DFT results

Compound  Symmetry  System  Functional  Conduction band minimum below the vacuum level [eV]
tetragonal AgBO2  #122  (1 1 0) surface, film 11.5 angstroms in thickness  r²SCAN  4.02
FrNaH2  P4/nmm  (100) surface, 4.5 Å film  r²SCAN  0.54